Simulation summary

Compound  Symmetry  System  Method  Remark  Result
Hf9Ti3Ga4N2  I4mm, no. 107  -  DFT (r2SCAN)  -  energy of formation -0.64 eV/atom
Li2SnF6  P321  -  r2SCAN0  -  calculated band gap 9.33 eV
Ge4C  R-3m, no. 166  -  PET-MAD-S 1.6 (machine-learned potential)  -  shear modulus (Hill average) 50.75 GPa; Young's modulus (Hill average) 127.0 GPa; elastic constant C11 148.9 GPa; elastic constant C12 44.28 GPa; elastic constant C13 47.18 GPa; elastic constant C33 197.9 GPa
LaBiO2Te  I4mm, no. 107  Pb atom occupying a Bi lattice site (Pb_Bi), 1 in 5  DFT (r2SCAN)  doubtful: the moment doesn't fit the electron count, so bands are partly filled on this k-mesh  net spin moment of the cell 0.752 μB; largest spin moment on one atom 0.133 μB
La6GaSn2  P-62m  (10-10) surface, 7.1 Å film  DFT-PBEsol  -  density of states within about 0.2 eV of the Fermi level 1.394 states/eV per atom
In3Ga2PSb4  R3m, no. 160  Bi atom occupying a Sb lattice site (Bi_Sb) (site 2 of 4), 1 in 16  DFT (r2SCAN)  -  lattice constant a 4.440 Å; lattice constant c 54.59 Å; mean distance from the doped site to its 4 nearest neighbours 2.787 Å; change in volume per atom 0.514 %
In3Te4  R-3m, no. 166  W atom occupying an In lattice site (W_In) (site 1 of 2), 1 in 12  r2SCAN+rVV10  -  lattice constant a 4.283 Å; lattice constant c 40.90 Å; mean distance from the doped site to its 6 nearest neighbours 2.747 Å; change in volume per atom 0.059 %
TiTaC2  P4mm, no. 99  -  DFT (r2SCAN)  -  lattice constant a 3.116 Å; lattice constant c 13.18 Å
Ga4N2PAs(010) slab  Cm, no. 8  8.8 Å film  DFT (LDA)  -  ionization energy 5.04 eV
V2Te3  -  2D form  hybrid DFT (HSE06)  -  density of states within about 0.4 eV of the Fermi level 0.294 states/eV per atom
TaC  P63/mmc  neutral O interstitial, 36-atom cell  DFT (r2SCAN)  -  largest shift of a host atom 0.392 Å
CoNi3Si8  Cmmm, no. 65  neutral native Si interstitial (Si_i), 24-atom cell  DFT (r2SCAN)  -  largest shift of a host atom 0.269 Å
Ba3Tm2O5Cl2  I4/mmm, no. 139  Br atom occupying a Cl lattice site (Br_Cl), 1 in 4  TM  -  net spin moment of the cell 8 μB; largest spin moment on one atom 1.878 μB
Pt3GeBi5  P31m, no. 157  -  DFT (r2SCAN)  -  energy of formation -0.21 eV/atom
HfNi4Si2  P42/mnm, no. 136  neutral Ni-site vacancy (V_Ni), 28-atom cell, from the pure elements  AM05  doubtful: it includes the strain energy of another functional's geometry  defect formation energy 2.24 eV
Mg2YSnN  P4/mmm  neutral Y vacancy, 30-atom cell  DFT (r2SCAN)  -  density of states within about 0.4 eV of the Fermi level 0.281 states/eV per atom